{"compound": "Ag2Ga2TeS3", "space_group": "C2", "method": "r2SCAN meta-GGA", "LTC in the direction of easiest heat flow at room temperature from the phonon Boltzmann equation at the r2SCAN level [W/mK]": 0.73}